First-principles data

| formula | case | functional | remark | nearest-neighbor C–Al distance [Å] | interatomic distance r(C–Al) to the 2nd through 3rd closest Al atoms [Å] | interatomic distance r(C–Al) to the 4th closest Al atom [Å] |
|---|---|---|---|---|---|---|
| w-AlN | carbon substitutional on nitrogen (C_{N}), charge state q = 0, spin S = 1/2 | DFT-PBEsol | from a small supercell, whose images affect the defect strongly | 1.92 | 1.93 | 2.01 |